Computed values

O/Au(111) with 3.4 O atoms nm⁻² adsorbed on the originally clean surface, reaction O(g) → O(surface), 0.87 nm² slab cell / RPBE//r²SCAN+rVV10 (remark: r2SCAN+rVV10 missed its lab check; a rebuilt layer, which a real surface needn't reach) / average ΔE of reaction over the coverage range from zero to the present coverage -2.64 eV
Br/Rh(111) with 5.4 Br atoms nm⁻² adsorbed on the originally clean surface, reaction 1/2 Br2(g) → Br(surface), 0.75 nm² slab cell / rev-vdW-DF2//r²SCAN+rVV10 (remark: r2SCAN+rVV10 missed its lab check; r2SCAN+rVV10's magnetism here may be an artefact) / average ΔE of reaction over the coverage range from zero to the present coverage -2.08 eV / average reaction energy from 4.0 per nm² to this coverage -2.00 eV
Cl-substituted α-Al2O3(1-102) (initially bare, 6.6 O replaced per nm², 2 Cl per replaced O), reaction O(surface) + 2 HCl(g) → 2 Cl(surface) + H2O(g), 1.22 nm² slab cell / RPA@PBEsol//r²SCAN+rVV10 (remark: not checked against measurements; a rebuilt layer, which a real surface needn't reach) / average ΔE of reaction over the coverage range from zero to the present coverage -0.48 eV
initially bare rutile SnO2(110), after replacing 7.0 O per nm² by 2 F each, reaction O(surface) + F2(g) → 2 F(surface) + 1/2 O2(g), 1.29 nm² cell / r²SCAN+rVV10 (remark: not checked against measurements; a rebuilt layer, which a real surface needn't reach; sensitive to the slab's thickness) / average ΔE of reaction over the coverage range from zero to the present coverage -4.49 eV
initially bare α-quartz SiO2(0001), closed by siloxane bridges, after replacing 1.4 O per nm² by S, reaction O(surface) + 1/2 S2(g) → S(surface) + 1/2 O2(g), 1.44 nm² slab cell / HSE06//r²SCAN+rVV10 (remark: not checked against measurements) / average ΔE of reaction over the coverage range from zero to the present coverage 3.33 eV
S/W(110) with 3.5 S atoms nm⁻² adsorbed on the originally clean surface, reaction 1/2 S2(g) → S(surface), 0.85 nm² slab cell / rev-vdW-DF2//r²SCAN+rVV10 (remark: r2SCAN+rVV10 missed its lab check) / average ΔE of reaction over the coverage range from zero to the present coverage -3.93 eV / average reaction energy from 1.2 per nm² to this coverage -4.00 eV
initially bare Ru(10-10), after adsorbing 6.5 F per nm², reaction HF(g) → F(surface) + 1/2 H2(g), 0.92 nm² cell / rev-vdW-DF2//r²SCAN+rVV10 (remark: r2SCAN+rVV10 missed its lab check; its electronic state is in doubt; r2SCAN+rVV10's magnetism here may be an artefact) / average ΔE of reaction over the coverage range from zero to the present coverage -0.52 eV
S/Cu(100) with 3.9 S atoms nm⁻² adsorbed on the originally clean surface, reaction H2S(g) → S(surface) + H2(g), 1.01 nm² slab cell / RPBE//r²SCAN+rVV10 (remark: r2SCAN+rVV10 missed its lab check) / average ΔE of reaction over the coverage range from zero to the present coverage -1.27 eV
initially clean w-ZnO(10-10) after exchanging 4.5 O per nm² for 2 Br each, reaction O(surface) + 2 HBr(g) → 2 Br(surface) + H2O(g), 1.34 nm² slab cell / RPBE//r²SCAN+rVV10 (remark: not checked against measurements; a rebuilt layer, which a real surface needn't reach) / average reaction energy from 3.0 per nm² to this coverage -1.20 eV
4H-SiC(11-20), clean before adsorbing 1.9 I nm⁻², reaction 1/2 I2(g) → I(surface), 1.07 nm² slab cell / RPBE//r²SCAN+rVV10 (remark: r2SCAN+rVV10 missed its lab check on metals) / average ΔE of reaction over the coverage range from zero to the present coverage -0.97 eV
F/Ag(100) with 24.1 F atoms nm⁻² adsorbed on the originally clean surface, reaction F(g) → F(surface), 1.33 nm² slab cell / rev-vdW-DF2//r²SCAN+rVV10 (remark: r2SCAN+rVV10 missed its lab check; a rebuilt layer, which a real surface needn't reach) / average ΔE of reaction over the coverage range from zero to the present coverage -3.43 eV
Si0.5Ge0.5(100)-(2×1), with one H on each dimer atom, after adsorbing 2.4 HCl per nm², reaction HCl(g) → HCl(surface, split or whole), 1.23 nm² cell / RPA@PBEsol//r²SCAN+rVV10 (remark: r2SCAN+rVV10 missed its lab check on metals; a rebuilt layer, which a real surface needn't reach; one random arrangement of the alloy) / average ΔE of reaction over the coverage range from zero to the present coverage -0.85 eV
silicon (111) surface, initially bare with a (2×2) adatom and rest-atom structure, with 15.6 × 10¹⁴ F atoms/cm² adsorbed, reaction F(g) → F(surface), 1.53 nm² slab cell / RPBE//r²SCAN+rVV10 (remark: r2SCAN+rVV10 missed its lab check on metals; a rebuilt layer, which a real surface needn't reach) / average ΔE of reaction over the coverage range from zero to the present coverage -4.97 eV
(111) surface of CoSi2, terminated by a Si-Co-Si trilayer and initially bare, after adsorbing 12.8 Br per square nanometre, reaction HBr(g) → Br(surface) + 1/2 H2(g), 1.10 nm² slab cell / rev-vdW-DF2//r²SCAN+rVV10 (remark: not checked against measurements; a rebuilt layer, which a real surface needn't reach) / average ΔE of reaction over the coverage range from zero to the present coverage -0.87 eV
F/Pd(111) with 1.3 F atoms nm⁻² adsorbed on the originally clean surface, reaction HF(g) → F(surface) + 1/2 H2(g), 0.79 nm² slab cell / r²SCAN+rVV10 (remark: this method missed its lab check; its electronic state is in doubt; r2SCAN+rVV10's magnetism here may be an artefact) / average ΔE of reaction over the coverage range from zero to the present coverage 0.30 eV
Cl adsorbed on clean In0.5Ga0.5As(110), coverage 1.4 nm⁻², reaction Cl(g) → Cl(surface), 1.46 nm² slab cell / rev-vdW-DF2//r²SCAN+rVV10 (remark: r2SCAN+rVV10 missed its lab check on metals; a rebuilt layer, which a real surface needn't reach; the alloy is an ordered stand-in) / average ΔE of reaction over the coverage range from zero to the present coverage -3.16 eV